Computed values

Crystal & System & Method & Remark & Initial-state contribution to the substrate-referenced zirconium 3d5/2 binding-energy shift [eV] \\
\hline
OH-terminated m-ZrO₂(-111) (4.5 bridging OH nm⁻²) & surface Zr atom (bonded to 6 O; 1.8 Å below the adsorbate-free surface's top heavy atom) beside intact adsorbed Ta(NMe2)5, areal coverage of 0.75 per square nanometer & r2SCAN ΔSCF on r2SCAN+rVV10 geometries & its lab check passed, but had no case like this; at best metastable, as a reacted form is lower; a bond of the surface opens; less sure for a transition metal in a compound & 0.04 \\